First-principles data

Compound & Symmetry & Functional & CBM effective mass [m₀] \\
\hline
monoclinic NaIr(SO4)2 & C2/m, No. 12 & DFT-r2SCAN & 1.90 \\